| compound | space group | functional | result |
|---|---|---|---|
| rhombohedral Ca3La4O9 | R3, rhombohedral | r2SCAN | La 5d electron count per atom (filled states) 1.3; centre of gravity of the occupied La 5d states with respect to the top of the valence band -1.84 eV; La 4f electron count per atom (filled states) 0.2; centre of gravity of the occupied La 4f states with respect to the top of the valence band -1.02 eV; O 2p electron count per atom (filled states) 4.9; centre of gravity of the occupied O 2p states with respect to the top of the valence band -1.27 eV |
| monoclinic SrBePaN3 | P21/m, monoclinic | r2SCAN | average net Bader charge per Sr atom 1.51 e; average net Bader charge per Be atom 1.70 e; average net Bader charge per Pa atom 2.53 e; average net Bader charge per N atom -1.91 e |
| Sr6GaN5 | P63/mcm | r2SCAN | elastic shear modulus 31.2 GPa; modulus of elasticity 81.0 GPa; Poisson's ratio 0.30; mass density 4.42 g/cm^3; bulk modulus of elasticity 66.5 GPa; AU 0.84 |
| monoclinic V(NH3)3F3 | P21/c, monoclinic | r2SCAN+U+rVV10 | spin splitting between the valence band edges 2.57 eV; CBM offset between the two spin channels 1.22 eV |
| monoclinic Li2SrGeO2S2 | C2, monoclinic | r2SCAN | absolute value of the nuclear quadrupole coupling constant of strontium 72.8 MHz; maximum strontium nuclear quadrupole resonance (NQR) frequency 12.0 MHz; Ge-site Vzz 5.43 ×10²¹ V/m²; EFG asymmetry (Ge) 0.83; absolute value of the nuclear quadrupole coupling constant of germanium 25.7 MHz; maximum germanium nuclear quadrupole resonance (NQR) frequency 4.04 MHz |
| orthorhombic Sr2AlSbSe5 | Cmc21, orthorhombic | r2SCAN + SOC | hole-band spin splitting 18 meV; spin splitting of the conduction band 5 meV |
| orthorhombic NbRuSi | Pnma, orthorhombic | r2SCAN | absolute value of the nuclear quadrupole coupling constant of ruthenium 16.5 MHz; maximum ruthenium nuclear quadrupole resonance (NQR) frequency 4.96 MHz; Si-site Vzz 1.14 ×10²¹ V/m²; EFG asymmetry (Si) 0.02 |
| Sc4MgRu3 | P4/mmm | r2SCAN | interband ε2 averaged over 800–2500 nm 22 |
| orthorhombic La3TiO4Cl5 | Pnma, orthorhombic | r2SCAN | computed minimum direct band gap 3.95 eV |
| orthorhombic KScCl4 | Pbcn, orthorhombic | r2SCAN+rVV10 | electron effective mass for density of states calculations 19 m_e; effective density of states for electrons at T = 300 K 2e+21 cm^-3; spacing of the two lowest CBs 0.00 eV; hole effective mass mh* 5.9 m_e; DOS effective mass m*_DOS (holes) 6.1 m_e; valence band effective density of states Nv at 300 K 3.8e+20 cm^-3 |
| hexagonal RbNpS2 | P63/mmc, hexagonal | r2SCAN+rVV10 | formation enthalpy -1.9 eV atom⁻¹ |
| triclinic C10H15CaNO9P2 | P-1, triclinic | HSE06 | computed band gap 4.6 eV |
| tetragonal Ti2VAuC | P4/mmm, tetragonal | r2SCAN | elastic shear modulus 115 GPa; modulus of elasticity 285 GPa; Poisson's ratio 0.24; mass density 8.46 g/cm^3; bulk modulus of elasticity 185 GPa; AU 0.28 |
| monoclinic Ti6GeC3 | P21/m, monoclinic | r2SCAN | Re(ε) at 633 nm 2.2; dielectric loss factor ε″ at 633 nm wavelength 16 |
| monoclinic K2LaUS4 | P2/m, monoclinic | r2SCAN+rVV10 | volume per atom 28 A^3/atom |
| monoclinic Nb2Mn3Fe | C2, monoclinic | r2SCAN | Nb 4d projected DOS at the Fermi level (states/eV per Nb atom) 0.85; Mn 3d projected DOS at the Fermi level (states/eV per Mn atom) 0.65; Fe 3d projected DOS at the Fermi level (states/eV per Fe atom) 0.75 |